DFT results

We ran PBE+D3(BJ) on VWS3Se [P3m1] and found that its near-Fermi-level density of states (DOS, window half-width ≈ 0.4 eV) is 0.337 states/eV per atom, its spin polarization near EF is -24.29 % and its maximum local spin moment is 0.605 μ_B.